First-principles data

We ran r2SCAN on BaSrSn (space group Pnma, No. 62) and found that its vibrational free energy F_vib at T = 50 K is 13 meV per atom, its vibrational free energy F_vib at T = 100 K is 3 meV per atom, its vibrational free energy F_vib at T = 200 K is -33 meV per atom, its vibrational free energy F_vib at T = 298 K is -80 meV per atom, its vibrational free energy F_vib at T = 600 K is -271 meV per atom and its vibrational free energy F_vib at T = 1000 K is -584 meV per atom. We ran r²SCAN+rVV10 on Ra2MgCl6 (space group P21/c) and found that its vibrational free energy F_vib at T = 50 K is 26 meV per atom, its vibrational free energy F_vib at T = 100 K is 20 meV per atom, its vibrational free energy F_vib at T = 200 K is -4 meV per atom, its vibrational free energy F_vib at T = 298 K is -40 meV per atom, its vibrational free energy F_vib at T = 600 K is -191 meV per atom and its vibrational free energy F_vib at T = 1000 K is -452 meV per atom.